Simulation summary

## Σ7 (321)[-111] symmetric tilt grain boundary in fcc Cu, 0 K tensile test normal to the GB at fixed cross section, bicrystal model with 50 sites, 4.4 Å smallest width and 12 Å GB spacing, plane waves up to 450 eV, elongation relative to the clean bicrystal, tension positive
r2SCAN results
stress along the loading direction at 0% strain: -0.3 GPa
stress along the loading direction at 3% strain: 5.4 GPa
stress along the loading direction at 6% strain: 9.7 GPa
stress along the loading direction at 9% strain: 13.0 GPa
stress along the loading direction at 12% strain: 15.2 GPa
stress along the loading direction at 13.5% strain: 15.6 GPa